Computed values

sodium bismuth oxide (Na3BiO4) (P2/c, #13), neutral Na monovacancy (site 3 of 3), 32-atom cell, from the pure elements
functional: r²SCAN
E_form: 4.57 eV

aluminum niobium oxide (AlNbO4) (Pnc2, #30), Co atom occupying an Al lattice site, 1 in 4
functional: GGA-PBEsol
theoretical largest gap near E_F: 1.093 eV
theoretical energy gap between occupied and unoccupied states: 1.093 eV

beta-N4Sn3 (P63/m, #176), neutral interstitial Li, 28-atom cell, N-rich
functional: PBE+D3(BJ)
remark: doubtful: it includes the strain energy of another functional's geometry
E_form: -1.38 eV

InGaAlSb3 (Imm2), (100) surface, 4.4 Å film
functional: GGA-PBEsol
CBM depth below vacuum: 3.94 eV

ordered Hg0.6Zn0.2Cd0.2Se0.2Te0.8 (Cm, #8)
functional: Stillinger-Weber (force field)
V/N: 31.4 Å3/atom

In4Al4As7Sb (Pm), Se substituting for As (site 6 of 7), 1 in 14
functional: GGA-PBE
a: 8.530 Å
b lattice parameter: 4.273 Å
cell parameter along the c axis: 12.06 Å
⟨d⟩ from the doped site to its 4 NNs: 2.720 Å
relative change in mean atomic volume: 1.135 %

L12 CdPt3(111) surface, 9.2 Å film
functional: vdW-DF-C09
density of states N(E) averaged over approximately E_F ± 0.2 eV: 1.057 states/eV per atom

w-BN (P63mc), P substituting for N, 1 in 24
functional: HSE06@PBE
theoretical largest gap near E_F: 5.806 eV
theoretical energy gap between occupied and unoccupied states: 5.806 eV
experiment: undoped BN (hexagonal, P63/mmc): band gap = 6.4 eV (approximate)

CoFe intermetallic (Pm-3m, #221), (110) facet, 9.9 Å film
functional: PBE+D2
density of states N(E) averaged over approximately E_F ± 0.2 eV: 0.610 states/eV per atom
degree of spin polarisation around E_F: -53.70 %
largest on-site spin moment: 2.853 μ_B

B2 W0.5Mo0.5(110) surface (Pm-3m, #221), 9.0 Å film
functional: GGA-PBE
specific surface energy: 3.06 J m⁻²

tetragonal BW(110) surface, 6.6 Å film
functional: PET-OMat-S (machine-learned potential)
specific surface energy: 2.30 J m⁻²

niobium tungsten sulfide (NbW3S8) (Pmm2, #25), neutral W monovacancy (site 2 of 3), 24-atom cell, from the pure elements
functional: SevenNet-0 (machine-learned potential)
remark: doubtful: it includes the strain energy of another functional's geometry
E_form: 4.26 eV